DFT results

compound & symmetry & theory & result \\
\hline
RhIr & I4₁/amd & DFT-r2SCAN & N(EF) with SOC 0.99 per eV per atom; cohesive energy per atom with spin-orbit coupling (SOC) 5.86 eV atom⁻¹ \\
TlNpF₅ & Immm & r2SCAN+U & energy above the hull (EAH) 107 meV/atom; volumetric mass density 5.23 g cm⁻³ \\
PrRu4P12 & Im-3 & DFT-r2SCAN & unscreened plasma energy of the conduction electrons 1.57 eV; lowest-energy plasmon 20.02 eV; onset of interband transitions 0.32 eV; αs (opaque sample) 58 %; daylight transmission at 10 nm thickness 28 %; ⟨ε2^inter⟩ (800–2500 nm) 7.7 \\
CeSeCl & P21/c & r2SCAN+rVV10 & magnetic moment per atom 0.3 μB per atom \\